Computed values

SCAN+rVV10 run on Sc2InN [#166], point defect In_i×, 28-atom supercell, referenced to the pure elements (remark: doubtful: it includes the strain energy of another functional's geometry) finished: defect formation enthalpy ΔHf = 2.58 eV
MACE-MPA-0 (machine-learned potential) run on CsInVCl6 [#149], (11-20) facet, 13.0 Å thick layer (remark: not the ground state) finished: surface energy per unit area = 0.20 J m⁻²